Simulation summary

According to r2SCAN, ZrTaNb4 [C2/m] has a (ρλ)_max (worst transport axis) of 8.35 ×10⁻¹⁶ Ω m².
According to r2SCAN, lithium iron arsenide [No. 129] has a (ρλ)_max (worst transport axis) of 373 ×10⁻¹⁶ Ω m².
At the r2SCAN level, LaRh2Sn2 [No. 139] shows a (ρλ)_max (worst transport axis) of 21.9 ×10⁻¹⁶ Ω m².
According to r2SCAN, BaMg3 [No. 63] has a (ρλ)_max (worst transport axis) of 25.0 ×10⁻¹⁶ Ω m².